DFT results

Si(111), with one H on each top Si atom, etch step (*Si)GeH3 + HCl(g) → *SiH + GeH3Cl(g) (HCl breaking the last Ge-Si back bond), 1.15 nm² cell; r2SCAN+rVV10; Ge-Cl distance at the transition state (a bond that the reaction forms) 2.84 Å; Si-H distance at the transition state (a bond that the reaction forms) 1.70 Å; Cl-H distance at the transition state (a bond that the reaction breaks) 1.98 Å; Ge-Si distance at the transition state (a bond that the reaction breaks) 2.76 Å; lower bound on the transition state's imaginary frequency 416 cm-1